Simulation summary

rev-vdW-DF2 on r2SCAN+rVV10 geometries predicts that one CH4 molecule in TiSi₂O₆ (amorphous) (remark: not checked against measurements; a learned potential made the glass; in some cells a lower path may be missing, or counted from a lower form of the glass) has a migration barrier from the lowest-energy site to the highest saddle point on the most favorable path through the glass, median across 5 simulation cells of 2.07 eV.